Simulation summary

Crystal	Space group	Method	Result	experimental value
Li2 O6 Pt1 Te1	Pnn2, orthorhombic	hybrid DFT (HSE06)	calculated smallest direct gap 3.49 eV; calculated band gap with SOC 3.50 eV; calculated min. direct gap (incl. SOC) 3.50 eV	-
As2 Pb2 Ra1	R-3m, rhombohedral	r²SCAN+rVV10	calculated smallest direct gap 0.07 eV; calculated band gap with SOC 0.10 eV	-
In1 K1 S2	R-3m, rhombohedral	hybrid DFT (HSE06)	calculated smallest direct gap 3.11 eV; calculated band gap with SOC 2.92 eV	-
Ba1 Co1 O6 Pu1	P-31c, trigonal	hybrid DFT (HSE06)	calculated smallest direct gap 2.52 eV	-
B6 Cd1 H12 N4 O10	Fdd2, orthorhombic	hybrid DFT (HSE06)	calculated smallest direct gap 6.14 eV; calculated band gap with SOC 6.14 eV	-
gallium metaphosphate (GaP3O9)	Cc, monoclinic	hybrid DFT (HSE06)	calculated smallest direct gap 7.30 eV; calculated band gap with SOC 7.26 eV	-
Cd1 F6 Hg1 Li1	P312, trigonal	hybrid DFT (HSE06)	calculated smallest direct gap 0.82 eV	-
NaZn(OH)3·3H2O	P-1, triclinic	r²SCAN+rVV10	calculated smallest direct gap 4.17 eV	-
calcium orthovanadate (Ca3V2O8)	C2/m, monoclinic	GW (G0W0@r²SCAN)	calculated smallest direct gap 6.06 eV; QP renormalization factor Z_VBM 0.75; quasiparticle weight at the conduction band minimum 0.76	Ca3V2O8 (R3c): optical gap 3.5 eV (fundamental absorption boundary, optical absorption)
Ac1 As2 La1 O8	I-4m2, tetragonal	hybrid DFT (HSE06)	calculated smallest direct gap 6.00 eV; calculated band gap with SOC 5.88 eV; calculated min. direct gap (incl. SOC) 5.97 eV	-
C16H14CuI2N2O5	P-1, triclinic	r²SCAN+rVV10	calculated smallest direct gap 1.81 eV; calculated band gap with SOC 1.78 eV	-
Ca1 Ge3 Se4	Pm, monoclinic	DFT (r2SCAN)	calculated smallest direct gap 0.83 eV	-
Cu3 La6 O16 Sr2 Ti1	Cmmm, orthorhombic	hybrid DFT (HSE06)	calculated smallest direct gap 3.58 eV	-
Am1 Ce4 O10	I4/mmm, tetragonal	hybrid DFT (HSE06)	calculated smallest direct gap 2.26 eV	-
C12H14CoN4O5Se2	P-1, triclinic	r²SCAN+rVV10	calculated smallest direct gap 1.34 eV	-
Cs1 Mo2 O8 V1	P-3m1, trigonal	hybrid DFT (HSE06)	calculated smallest direct gap 2.74 eV	-
F12 Hg3 Na4 Sr1	Im-3, cubic	DFT (r2SCAN)	calculated smallest direct gap 2.68 eV; calculated band gap with SOC 2.57 eV	-
Fe2 Li3 O6 Ti1	P-1, triclinic	hybrid DFT (HSE06)	calculated smallest direct gap 1.75 eV	-
Ba2 O24 P4 V5	Cm, monoclinic	r²SCAN+U	calculated smallest direct gap 0.59 eV	-
BaSrIn2Cl6	R3	hybrid DFT (HSE06)	calculated smallest direct gap 4.15 eV; calculated band gap with SOC 3.95 eV	-
CsRbCa2Sb2	P4mm	hybrid DFT (HSE06)	calculated smallest direct gap 2.34 eV; calculated band gap with SOC 2.15 eV; calculated min. direct gap (incl. SOC) 2.24 eV	-
C10H10B2N4	P2_1/m, monoclinic	hybrid DFT (HSE06)	calculated smallest direct gap 5.23 eV; calculated band gap with SOC 5.19 eV	-
C4H8Br4O2Sn	Pbcn, orthorhombic	hybrid DFT (HSE06)	calculated smallest direct gap 3.25 eV; calculated band gap with SOC 3.16 eV; calculated min. direct gap (incl. SOC) 3.19 eV	-
C12H9BrClN3O4	P-1, triclinic	hybrid DFT (HSE06)	calculated smallest direct gap 2.91 eV; calculated band gap with SOC 2.91 eV	-